{"formula": "Ge1 Mg1 N4 Si2", "sg": "I-4, #82", "xc": "PET-OMat-S (machine-learned potential)", "remark": "doubtful: the cell and its end members may not have kept one structure", "formation energy referenced to the I-42d phases of MgSiN2 and GeSiN2 [meV atom⁻¹]": 37.80}